DFT results

crystal	symmetry	case	functional	remark	energy of substitution [eV]
ScIn3GaN5	R3m	tin dopant on an indium site (Sn_{In}) (site 1 of 3), 1 out of 9	r2SCAN	-	0.67
Hg2Zn2SeTe3	Pm	iodine dopant on a selenium site (I_{Se}) (site 1 of 2), 1 out of 4	r2SCAN+D3(BJ)	-	0.62
Cu3Al	Pmmn	Ga substituting for Cu (site 1 of 2), 1 in 24	r2SCAN	-	0.09
LaZrN2	R-3m	lead dopant on a zirconium site (Pb_{Zr}), 1 out of 7	r2SCAN+SOC	-	6.22
Pt4Pd3Al	C2/m	cadmium dopant on an aluminum site (Cd_{Al}), 1 out of 4	optB86b-vdW	doubtful: it includes the strain energy of another functional's geometry	2.13
clinopyroxene magnesium metagermanate	-	sulfur dopant on an oxygen site (S_{O}) (site 2 of 3), 1 out of 24	SCAN	doubtful: it includes the strain energy of another functional's geometry	3.91
In4NP2As	Pm	Se substituting for As, 1 in 4	GAM	doubtful: it includes the strain energy of another functional's geometry	-0.92
AgCuHgSiSe4	I-4	zinc dopant on a mercury site (Zn_{Hg}), 1 out of 4	SevenNet-l3i5 (machine-learned potential)	-	-0.66